hybrid DFT (HSE06) gives monoclinic AgC₁₂N₂H₈Cl [No. 5] an electronic permittivity of 3.39, a refractive index of 1.84, a birefringence of 0.501, a reflectance below the gap of 0.088 and an electronic polarisability of 26.5 Å³ per formula unit.
DFT (r2SCAN) gives cubic Ca₃AsN an energy of formation of -1.29 eV per atom.
DFT (r2SCAN) predicts that rhombohedral Ba₄Ta₂WO₁₂ [No. 160] (at 300 K) has a lattice thermal conductivity (a) of 3.4 W/(m K), a lattice thermal conductivity (b) of 3.4 W/(m K) and a lattice thermal conductivity (c) of 2.0 W/(m K).
r2SCAN + SOC gives electrons in orthorhombic SrMg₂WN₄ [No. 31] a Seebeck coefficient at 600 K (doping 1e+18 per cm³) of -579 μV/K, a Seebeck coefficient at 600 K (doping 1e+19 per cm³) of -382 μV/K, a Seebeck coefficient at 600 K (doping 1e+20 per cm³) of -191 μV/K and a Seebeck coefficient at 600 K (doping 1e+21 per cm³) of -59 μV/K.
r2SCAN + SOC gives holes in MgAgAs-type ErNiSb (remark: The undoped crystal's own electrons and holes change the coefficient by 10 μV/K or more up to 10¹⁹ per cm³ at 600 K and up to 10²⁰ at 900 K, and the second set's often at heavier doping and lower temperature too. Those values hang on the gap, and on giving electrons and holes the same relaxation time. In the DFT code and without spin-orbit coupling, HSE06 gives these bands a gap of 0.42 eV) a Seebeck coefficient at 300 K (doping 1e+18 per cm³) of 474 μV/K, a Seebeck coefficient at 300 K (doping 1e+19 per cm³) of 282 μV/K, a Seebeck coefficient at 300 K (doping 1e+20 per cm³) of 118 μV/K and a Seebeck coefficient at 300 K (doping 1e+21 per cm³) of 32 μV/K.
r2SCAN + SOC gives holes in cubic SrF₂ [No. 225] a Seebeck coefficient at 900 K (doping 1e+18 per cm³) of 978 μV/K, a Seebeck coefficient at 900 K (doping 1e+19 per cm³) of 780 μV/K, a Seebeck coefficient at 900 K (doping 1e+20 per cm³) of 582 μV/K and a Seebeck coefficient at 900 K (doping 1e+21 per cm³) of 384 μV/K.
DFT (r2SCAN) predicts that Cr5B3 [I4/mcm] has a percent change of axes for 1 percent of volume (a) of 0.33 and a percent change of axes for 1 percent of volume (c) of 0.35.
r2SCAN+rVV10 gives Ca4SbNTe [Cmcm] (at 600 K) a cubic forces at classical thermal displacements percent of harmonic of 22, a four phonon percent of heat carrying phonons scattering of 13 and a tunnelling percent of conductivity of 12.
r2SCAN+rVV10 and r2SCAN gives tetragonal Ga₄GeSb₂Se [No. 121] a strongest infrared line of 227 cm-1, a strongest infrared line's intensity of 298 km/mol, a total infrared intensity of 1250 km/mol and a highest polar longitudinal frequency of 271 cm-1.
DFT (r2SCAN) predicts that tetragonal LiCa₂C₃H [No. 127] (remark: has imaginary modes) has a most imaginary phonon frequency of -61 cm-1, a highest phonon frequency of 1810 cm-1 and a highest longitudinal phonon frequency at gamma of 1810 cm-1.
DFT (r2SCAN) gives orthorhombic SrLaON [No. 51] (at 600 K) a lattice thermal conductivity of 5.0 W/(m K), an isotopically pure lattice thermal conductivity of 5.0 W/(m K), a lattice thermal conductivity in 100 nm grains of 3.5 W/(m K), a lattice thermal diffusivity of 2.6 mm²/s, an isochoric heat capacity of 1.93 MJ/(m³ K) and a heat capacity weighted anharmonic linewidth percent of frequency of 6.2.
DFT (r2SCAN) predicts that double perovskite Sr₂InReO₆ (remark: may be too low, without LO-TO splitting) has a highest phonon frequency of 789 cm-1.